the [MoO₂(C₄H₃O₆)(OH)(H₂O)]²⁻ anion in water (distorted octahedral, singlet, ligand bound by 1 alcohol O and 1 carboxyl O, protonated at alcohol O; ligand, in any protonation state: L-tartrate) was studied in ωB97M-V/SMD//B3LYP-D4 with no outer waters, where its IAO charge on Mo equals 1.86 e, its intrinsic atomic orbital charge on the L-tartrate ligand equals -2.12 e, its intrinsic atomic orbital (IAO) charge of the aqua ligand equals 0.02 e, its q_IAO(OH ligand) equals -0.43 e, its IAO atomic charge averaged over the oxo O atoms equals -0.67 e and its partial charge on the most positive H atom from intrinsic atomic orbital analysis equals 0.413 e. [MoF₆]⁻(aq) (octahedral, spin multiplicity 2) was studied in ωB97M-V/SMD//B3LYP-D4 with no outer waters, where its IAO charge on Mo equals 2.17 e, its average F ligand charge (IAO) equals -0.53 e and its spin population on Mo equals 0.84. Within ωB97M-V/SMD//B3LYP-D4 with no outer waters, aqueous-phase [Mo(OH)₂(H₂O)₄]+ (quartet state, octahedral geometry) is found to have an IAO charge on Mo of 1.47 e, an average intrinsic atomic orbital (IAO) charge per coordinated water molecule of 0.17 e, a mean partial charge per coordinated hydroxide in the intrinsic atomic orbital basis of -0.58 e, a partial charge on the most positive H atom from intrinsic atomic orbital analysis of 0.442 e and a spin population on Mo of 2.80. Within ωB97M-V/SMD//B3LYP-D4 with no outer waters, [MoO₃(C₆H₄NO₂)(H₂O)]⁻(aq) (distorted octahedral, singlet, ligand bound by 1 carboxyl O and 1 ring N; ligand, in any protonation state: picolinate) is found to have an IAO charge on Mo of 1.78 e, an intrinsic atomic orbital charge on the picolinate ligand of -0.55 e, an IAO atomic charge averaged over the oxo O atoms of -0.78 e, an intrinsic atomic orbital (IAO) charge of the aqua ligand of 0.10 e and a partial charge on the most positive H atom from intrinsic atomic orbital analysis of 0.427 e. the aqueous [MoOF₂(OH)(H₂O)₂] complex (spin-1/2, in a distorted octahedral environment) was studied in ωB97M-V/SMD//B3LYP-D4 with no outer waters (remark: a structure keeps a stray imaginary mode), where its IAO charge on Mo equals 1.88 e, its average F ligand charge (IAO) equals -0.60 e, its average intrinsic atomic orbital (IAO) charge per coordinated water molecule equals 0.16 e, its q_IAO(OH ligand) equals -0.46 e, its q_IAO(O_oxo) equals -0.54 e and its partial charge on the most positive H atom from intrinsic atomic orbital analysis equals 0.451 e. the [Mo(NH₂OH)(H₂O)₅]3+ cation in aqueous media (octahedral, quartet, ligand bound by 1 O on N, protonated at amine N; ligand, in any protonation state: hydroxylamine) was studied in ωB97M-V/SMD//B3LYP-D4 with no outer waters, where its IAO charge on Mo equals 1.56 e, its NH₂OH ligand charge (IAO) equals 0.35 e, its average intrinsic atomic orbital (IAO) charge per coordinated water molecule equals 0.22 e, its partial charge on the most positive H atom from intrinsic atomic orbital analysis equals 0.453 e and its spin population on Mo equals 2.86. Within ωB97M-V/SMD//B3LYP-D4 with no outer waters, the aqueous [MoO₂(H₂O)₄]²⁺ ion (S = 0 state in a distorted octahedral environment) is found to have an IAO charge on Mo of 1.93 e, an average intrinsic atomic orbital (IAO) charge per coordinated water molecule of 0.24 e, an IAO atomic charge averaged over the oxo O atoms of -0.44 e and a partial charge on the most positive H atom from intrinsic atomic orbital analysis of 0.471 e.